An interstitial Co atom in 4H-SiC (4H polytype, charge +1, spin 1, about C3v symmetry, nucleus: Co with 6 C at 2.12 to 2.29 Å and 6 Si at 2.12 to 2.53 Å, part of the defect and with the most spin) was studied in DD-PBE0 on HSE06 geometries (remark: transition-metal guests' couplings missed their lab check; the orbital term is left out, and may be large), where its A_iso(⁵⁹Co) equals -137 MHz and its ⁵⁹Co dipolar hyperfine term A_dip (A∥ = A_iso + 2A_dip) equals -2.84 MHz.